DFT results

1. AgGaTeSe (I212121): LDA energy of mixing from AgGaTe2 and AgGaSe2 in the P-4m2 structure 7.047 meV/atom